crystal & symmetry & case & method & result \\
\hline
WMo2TiSe8 (tungsten molybdenum titanium selenide) & P3m1 & +1.2% uniaxial strain along [11-20] & r2SCAN & density of states within about 0.4 eV of the Fermi level 0.147 states/eV per atom \\
CoPdZrSi2 (cobalt palladium zirconium silicide) & F222 & I-4m2 order & GAM & density of states within about 0.4 eV of the Fermi level 0.645 states/eV per atom \\
Mg-Mn-Co-Pt compound MgMnCoPt & P-42m & - & AM05 & density of states within about 0.4 eV of the Fermi level 0.969 states/eV per atom; spin polarisation near the Fermi level -8.99 %; largest spin moment on one atom 3.235 μB \\
Ga2AlTe4 & Aem2 & - & PBEsol & density of states within about 0.4 eV of the Fermi level 0.260 states/eV per atom; energy relative to the I-42m order 19.81 meV/atom \\
La3FeAl2O9 (lanthanum iron aluminum oxide) & Cmmm & - & PBEsol & density of states within about 0.4 eV of the Fermi level 0.212 states/eV per atom; spin polarisation near the Fermi level -78.06 %; largest spin moment on one atom 1.054 μB \\
Pd-Au-Cu-Sn compound Pd6AuCu2Sn3 & Pmmm & -2.25% biaxial strain in the (010) plane & r2SCAN & density of states within about 0.4 eV of the Fermi level 0.433 states/eV per atom; energy relative to the unstrained cell 8.046 meV/atom; mean in-plane stress, positive in tension -3.874 GPa \\
TaPtSi (tantalum platinum silicide) & Pnma & -0.75% biaxial strain in the (001) plane & HSE06 & density of states within about 0.4 eV of the Fermi level 0.398 states/eV per atom; energy relative to the unstrained cell 1.785 meV/atom; mean in-plane stress, positive in tension -2.574 GPa \\
VFe5S8 (vanadium iron sulfide) & Pm & - & LAK & density of states within about 0.4 eV of the Fermi level 0.602 states/eV per atom \\
NaTi2O4 (sodium titanium oxide) & Fd-3m & - & LAK & density of states within about 0.4 eV of the Fermi level 0.333 states/eV per atom \\
Nb4Ni3PtSi8 (niobium nickel platinum silicide) & I-42m & - & r2SCAN & density of states within about 0.4 eV of the Fermi level 0.531 states/eV per atom \\
Ta2Ni5Pd5 & Pmmm & - & WC & density of states within about 0.4 eV of the Fermi level 0.786 states/eV per atom \\
Ni2GeS4 & Fd-3m & -3% biaxial strain in the (001) plane & vdW-DF3-opt1 & density of states within about 0.4 eV of the Fermi level 0.640 states/eV per atom; mean in-plane stress, positive in tension -0.617 GPa \\